DFT results

When the band of the bend of CH bonded to two C and Hf (mixed with the C-C stretch of CH bonded to two C and Hf; the highest in wavenumber of 6 such; 2 modes per cell) at the reacting site after the step O-H* + O-Hf(C5H5)(NMe2)2* → (O)2Hf(C5H5)(NMe2)* + HNMe2 (earlier: HfCp(NMe2)3 binds at O-H and loses NMe2 as HNMe2) on a-SiO2 surface at a coverage of 4.1 OH/nm² (1.5 nm² cell) is calculated with DFT-PBEsol (remark: such values missed their lab check in r2SCAN+rVV10; one small patch, and a learned potential made the glass; the product may have lower forms), the intensity-weighted centroid of the harmonic frequencies is 1427 cm-1.

When the band of the Si-Si stretch of SiH3 bonded to Si (mixed with the motion of the slab's own bonds; 2 modes per cell) at the reacting site after the step Si2H6(g) → SiH3* + SiH3* (at the two atoms of one dimer (bare Si and bare Si)) on 2×1 Si0.25Ge0.75(001) with an adlayer of hydrogen everywhere but the reacting site (2.5 nm² cell) is calculated with r²SCAN+rVV10 (remark: the product may have lower forms), the intensity-weighted centroid of the harmonic frequencies is 465 cm-1 and the harmonic frequency with H replaced by D is 462 cm-1.